DFT results

PBE+D3(BJ) run on BiI (#194) finished: energy of formation = 0.27 eV per atom [observed: BiI (C2/m): formation enthalpy = -13.33 kcal/mol (298 K)]
r²SCAN+D3(BJ) run on BiGaSb2Te6 (#160) finished: volume = 31.7 Å³ per atom
mBJ run on GeZr2O6 (C2), +1% uniaxial strain along [001] finished: mean electron mass = 1.91 electron masses
rigid-ion Morse (force field) run on ordered Sn0.5Ge0.5O2 (#65), (010)-plane biaxial strain: +3% finished: energy relative to the unstrained cell = 35.87 meV/atom, mean in-plane stress, positive in tension = 16.86 GPa
r²SCAN+rVV10 run on PbCdSSe (#160), (0001)-plane biaxial strain: +1.5% finished: computed band gap = 1.06 eV
PET-OMat-S (machine-learned potential) run on Li2NiAlO4 (#12) finished: volume = 8.5 Å³ per atom
r2SCAN run on YPbPS (#123), (001)-plane biaxial strain: -1.2% (remark: doubtful) finished: density of states within about 0.2 eV of the Fermi level = 0.037 states/eV per atom
r2SCAN run on zinc-blende CdTe (#216) finished: mean electron mass = 0.09 electron masses [observed: electron mass = 0.11 m_e (298 K)]